Within HSE, BaH6Pd [R-3m] (fixed SrPdH6 cell) is found to have a mean NN distance of 1.745 Å and a mean distance d_avg of the 12 nearest atoms from the Ba site of 2.692 Å.

Within HSE, CGe2LaW2 [P4/mmm] is found to have an atomic volume of 16.8 Å³ per atom.

Within GGA-PBEsol, Ga2Si2Y [P-3m1] is found to have a density of states within about 0.2 eV of the Fermi energy of 0.283 states/eV per atom, a G_Hill of 40.56 GPa, an isotropic Young's modulus in the Voigt–Reuss–Hill (VRH) scheme of 104.3 GPa, a c11 of 132.6 GPa, a c12 of 64.47 GPa and a c13 of 56.20 GPa.

Al8NP7 [P-4m2] (P = 3 GPa) was studied in MS1, where its atomic volume equals 18.5 Å³ per atom.

Within HSE, BaC2MgO6 [R-3] is found to have a calculated bandgap of 6.41 eV.

C3NbSi2 [Imm2] was studied in GGA-PBEsol, where its lowest optical-branch frequency at the BZ center (negative for an imaginary mode) equals 159.0 cm^-1.

BeKP [P63/mmc] was studied in PET-OMAD-S (machine-learned potential), where its bulk modulus equals 47 GPa.

AlGaN3Sc [I4mm] was studied in HSE, where its atomic volume equals 9.8 Å³ per atom.